DFT results

ωB97M-V/C-PCM//B3LYP-D4 predicts that the aqueous cleavage of the Si-O bond of Si(OH)3-OAl(OH)2(H2O) (a cluster model of a silicate of Al) by water (3 further explicit waters, in pure water, associative path) (remark: this method missed its lab check; includes the metal's uptake of water; the metal may hold too few waters; forms with a further bridge, which can be much lower, were left out) has a product-complex free energy at 25 °C, referenced to the free reactants of -6.0 kJ mol⁻¹.
PBE0-D3(BJ)/SMD//B3LYP-D4 predicts that SiGe etching by aqueous HF₂⁻ plus NH₄⁺ (cluster SiH₂(OH)-GeH₃, Si-Ge bond broken) (with 3 extra water molecules treated explicitly, 1 mol L⁻¹ preassembled etchant, via an associative pathway) (remark: this method missed its lab check) has a product-complex free energy at 25 °C, referenced to the free reactants of -72.5 kJ mol⁻¹.
PBE0-D3(BJ)/SMD//B3LYP-D4 gives the aqueous cleavage of the Hf-O bond of Hf(OH)3-OZr(OH)3 (a cluster model of doped or mixed HfO2) by HF2⁻ (3 further explicit waters, etchant at 1 mol/L, a path on which the metal first binds the new group) (remark: this method missed its lab check; includes the metal's uptake of water; the metal may hold too few waters; forms with a further bridge, which can be much lower, were left out) a product-complex free energy at 25 °C, referenced to the free reactants of -121.8 kJ mol⁻¹.
ωB97M-V/C-PCM//B3LYP-D4 gives the scission by aqueous HF₂⁻ of the Ti–N bond in a Ti(OH)₃-NHTi(OH)₃ cluster modeling the oxidized surface of titanium nitride (3 extra explicit H2O, [etchant] = 1 M, incoming ligand coordinates to the metal first) (remark: this method missed its lab check; includes the metal's uptake of water; the metal may hold too few waters; forms with a further bridge, which can be much lower, were left out) a product-complex free energy at 25 °C, referenced to the free reactants of -156.2 kJ mol⁻¹.
ωB97M-V/SMD//B3LYP-D4 gives the reaction of H₂O₂ with ScF₂(H₂O)–OSc(OH)₂(H₂O) (model compound for Sc₂O₃) in water that cleaves the Sc–O linkage but not the reagent's O–O bond (3 extra explicit H2O, [etchant] = 1 M, incoming ligand coordinates to the metal first) (remark: this method missed its lab check; includes the metal's uptake of water; the metal may hold too few waters; forms with a further bridge, which can be much lower, were left out) a product-complex free energy at 25 °C, referenced to the free reactants of -69.9 kJ mol⁻¹.
ωB97M-V/SMD//B3LYP-D4 predicts that the aqueous cleavage of the Ga-O bond of Ga(OH)2(H2O)-OSn(OH)3 (a cluster model of an oxide of In, Ga, Zn or Sn, such as IGZO or ITO) by oxalic acid (3 extra explicit H2O, [etchant] = 1 M, incoming ligand coordinates to the metal first) (remark: this method missed its lab check; includes the metal's uptake of water; the metal may hold too few waters; forms with a further bridge, which can be much lower, were left out) has a product-complex free energy at 25 °C, referenced to the free reactants of -122.4 kJ mol⁻¹.
ωB97M-V/SMD//B3LYP-D4 gives hydrolysis of the Si–N bond in the silicon nitride cluster model Si(OH)₃-NHSiH₃ by water in aqueous solution (in neat water with 4 additional explicit waters, associative route) (remark: this method missed its lab check) a product-complex free energy at 25 °C, referenced to the free reactants of -15.8 kJ mol⁻¹.
LC-ωPBE-D3(BJ)/SMD//B3LYP-D4 gives Si–Ge scission in SiGe by F⁻(aq) with NH₄⁺(aq) (cluster model: SiH₂(OH)-GeH₃) (with 3 extra water molecules treated explicitly, 1 mol L⁻¹ preassembled etchant, via an associative pathway) (remark: this method missed its lab check) a product-complex free energy at 25 °C, referenced to the free reactants of -55.3 kJ mol⁻¹.